Simulation summary

HSE06 on r2SCAN geometries gives an In atom (bonded to 5 O; 3.25 Å from the defect) at interstitial H (charge -1; as a hydroxyl; nearest metals Zn at 2.4 Å, Zn at 2.6 Å, Zn at 2.7 Å, Zn at 2.7 Å and Zn at 2.9 Å) in amorphous In-Zn oxide (In:Zn = 1:1) (remark: such values missed their lab check, which had only other elements; a learned potential made the glass; it may ionize in a larger cell; metals trap two of the electrons, and in HSE06 such forms are almost never as stable as charge +1; includes a lasting rearrangement of the glass) a quadrupole coupling constant C_Q of ¹¹⁵In of -210 MHz.